DFT results

| Crystal | Space group | Method | Density [g/cm³] | Energy above competing phases [meV/atom] | Cohesive energy [eV/atom] | States at Fermi level [per eV per atom] |
|---|---|---|---|---|---|---|
| Mn2ZnN | Cmcm, no. 63 | r2SCAN meta-GGA | 6.67 | 16 | 3.57 | 0.22 |